Calculated properties

Compound	Symmetry	Case	Functional	Remark	Result
Cs2PoI6	Fm-3m	Ta substituting for Po, 1 in 4	BEEF-vdW	-	substitutional energy -0.39 eV
hexagonal BaRh2Sn (10-10)	P63/mmc	3.9 Å film	r2SCAN+SOC	-	average DOS within approximately ±0.2 eV of the Fermi level 0.974 states/eV per atom
monoclinic Mg3Sn2ZnO6	Pm	nitrogen at the oxygen position (next to 1 Mg and 3 Sn), 1 in 24	RS-DDH	doubtful: the moment doesn't fit the electron count, so bands are partly filled on this k-mesh	computed largest energy gap near the Fermi level 1.863 eV; computed HOMO-LUMO energy gap ΔE_HL 0.000 eV; M_tot per cell 0.500 Bohr magnetons; largest local magnetic moment (spin contribution) 0.182 Bohr magnetons
USeO5	P21/m	N substituting for O (site 1 of 3), 1 in 20	HSE06+D3(BJ)	-	computed largest energy gap near the Fermi level 2.877 eV; computed HOMO-LUMO energy gap ΔE_HL 2.877 eV; M_tot per cell 1 Bohr magnetons; largest local magnetic moment (spin contribution) 0.619 Bohr magnetons
tetragonal Ti4WRu3	P4/mmm	tantalum at the titanium position (8-fold site), 1 in 16	HSE06	-	average DOS within approximately ±0.4 eV of the Fermi level 0.379 states/eV per atom
hexagonal La3MnGaS7	P63	-	r2SCAN+rVV10	not the ground state	magnetic moment 0.42 μ_B/atom
Nb2Ni3Si	P63/mmc	(10-10) surface, 4.2 Å film	LDA	-	E_vac − E_F 4.39 eV
monoclinic K2Li2RhO4	C2/m	sodium at the lithium position, 25% Na	HSE06	-	computed HOMO-LUMO energy gap ΔE_HL 1.647 eV; M_tot per cell 2 Bohr magnetons; largest local magnetic moment (spin contribution) 0.608 Bohr magnetons
trigonal KCaBiI6 (11-20)	P312	15.8 Å film	HSE12s	-	EA 3.97 eV
monoclinic Y4Zr2As5P	Cm	-	MACE-MPA-0 (machine-learned potential)	-	formation energy per atom -1.43 eV atom⁻¹
La3Ga2Ge4	-	(001) slab, about 8 Å thick (on the ordered crystal's own axes), with Zn for the outermost Ga	PBEsol	-	E_vac − E_F 3.81 eV
WNi3Pt3Cu5	Cm	-	SevenNet-l3i5 (machine-learned potential)	-	formation energy per atom -0.13 eV atom⁻¹
TlNiO3	Pnma	(001) surface, 10.4 Å film	HISS	-	IP 7.21 eV
rhombohedral SrMgSe2 (10-10)	R-3m	9.5 Å film	TASK	doubtful: the cells may differ in a second way, such as a distortion that only some of them made, so their differences needn't come from the stated change	computed electronic band gap 2.48 eV
SrNi6P2	P4/mmm	neutral Ni vacancy (14-fold site), 36-atom cell, from the pure elements	r2SCAN	-	defect formation energy 0.96 eV
Ag5In4	P-1	(001) surface, 8.8 Å film	HSE06	-	average DOS within approximately ±0.2 eV of the Fermi level 0.372 states/eV per atom